Computed values

harmonic transition-state theory on r2SCAN+rVV10//rev-vdW-DF2 predicts that CHCHCHCHCHCHO* → CHCHCCHCHCHO* + H* on Rh(100) (remark: the same calculation in rev-vdW-DF2 missed its lab check on barriers) has a log10 of the forward rate constant in s⁻¹ (200 °C) of 9.8, a log10 of the forward rate constant in s⁻¹ (300 °C) of 10.3, a log10 of the forward rate constant in s⁻¹ (400 °C) of 10.7 and a log10 of the backward rate constant in s⁻¹ (300 °C, per site at unit coverages) of 5.6. harmonic transition-state theory on r2SCAN+rVV10//rev-vdW-DF2 predicts that the reaction Ru(dmpd)2* → Ru(CH3C(CH)CHC(CH2)CH3)(dmpd)* + H* on Ru(0001) precovered with 5.0 H per nm² (1.59 nm² cell, dmpd: 2,4-dimethylpentadienyl) (remark: the same calculation in rev-vdW-DF2 missed its lab check on clean surfaces' barriers; the search may have missed a lower arrangement of the layer; may be too fast, as any rise to the separated fragments isn't counted) has a log10 of the forward rate constant in s⁻¹ (200 °C) of 11.9, a log10 of the forward rate constant in s⁻¹ (300 °C) of 12.2 and a log10 of the forward rate constant in s⁻¹ (400 °C) of 12.3. harmonic transition-state theory on RPBE//rev-vdW-DF2 gives the reaction Ir(EtCp)* + O* → Ir* + cyclo[C(CH2CH3)(O)CHCHCHCH]* on Ir(100) (remark: only an estimate, as no saddle converged) a log10 of the forward rate constant in s⁻¹ (200 °C, per site at unit coverages) of -20.7, a log10 of the forward rate constant in s⁻¹ (300 °C, per site at unit coverages) of -15.0, a log10 of the forward rate constant in s⁻¹ (400 °C, per site at unit coverages) of -10.9 and a log10 of the backward rate constant in s⁻¹ (300 °C, per site at unit coverages) of -2.6. harmonic transition-state theory on RPBE//rev-vdW-DF2 predicts that the reaction MoCp(CO)2(NO)* → Mo(CO)2(NO)* + (Cp)* on Mo(110) precovered with 9.1 CO per nm² (cell cross-section 1.75 nm^2) (remark: an adsorbed state may be short-lived; a lower path may have been missed; only an estimate, as no saddle converged; may be too fast, as any rise to the separated fragments isn't counted) has a log10 of the forward rate constant in s⁻¹ (200 °C) of -22.7, a log10 of the forward rate constant in s⁻¹ (300 °C) of -15.7 and a log10 of the forward rate constant in s⁻¹ (400 °C) of -10.8.